First-principles data

According to HSE06 hybrid DFT, interstitial Rh in wurtzite GaN [P63mc] (charge +1, spin 1, about C3v symmetry, nucleus: Ga with 4 N at 1.92 to 1.94 Å, 4.12 Å from the atom with the most spin, mean of 3 alike) (remark: the isotropic part lacks core polarization) has a principal value of A(⁶⁹Ga) closest to zero of 74.9 MHz, an intermediate-magnitude principal value of the ⁶⁹Ga hyperfine tensor of 75.0 MHz and a principal value of A(⁶⁹Ga) with the greatest magnitude of 90.3 MHz.
At the HSE06 hybrid DFT level, the Fe-Zr pair (Fe_{Ga}–Zr_{Ga}) in monoclinic Ga₂O₃ (charge +1, spin 5/2, on the Ga site with 6 O at a mean 2.00 Å and the Ga site with 6 O at a mean 2.00 Å, about C1 symmetry, nucleus: Ga with 4 O at 1.83 to 1.86 Å, 3.29 Å from the atom with the most spin) (remark: the isotropic part lacks core polarization) shows a principal value of A(⁶⁹Ga) closest to zero of 4.27 MHz, an intermediate-magnitude principal value of the ⁶⁹Ga hyperfine tensor of 4.86 MHz and a principal value of A(⁶⁹Ga) with the greatest magnitude of 7.05 MHz.
At the HSE06 hybrid DFT level, interstitial Ti in zinc-blende GaAs [F-43m] (charge +1, spin 3/2, about Td symmetry, nucleus: Ga with 4 As at 2.45 to 2.46 Å, 6.21 Å from the atom with the most spin, mean of 12 alike) (remark: the isotropic part lacks core polarization) shows a principal value of A(⁶⁹Ga) closest to zero of 2.32 MHz, an intermediate-magnitude principal value of the ⁶⁹Ga hyperfine tensor of 2.43 MHz and a principal value of A(⁶⁹Ga) with the greatest magnitude of 2.70 MHz.